Simulation summary

1. V_S–F pair near the amorphous Al2O3/1L MoS2 heterointerface, 1L-MoS2 side of interface 1, defect-interface separation 1.5 Å: TASK (remark: one site in one model; one charge is only metastable; the same calculation in HSE06 missed its lab check) transition level above valence band of monolayer MoS2 (0/-1) 2.08 eV
2. interstitial H near the interface of amorphous HfO2 on monolayer MoS2, 0.4 Å into the monolayer MoS2 from interface 2, bonded to 1 O at charge +1, bonded to 1 Hf at charge -1: HISS (remark: one site in one model; one charge is only metastable; the same calculation in HSE06 missed its lab check) transition level above valence band of monolayer MoS2 (+1/0) 4.40 eV, transition level above valence band of monolayer MoS2 (+1/-1) 3.22 eV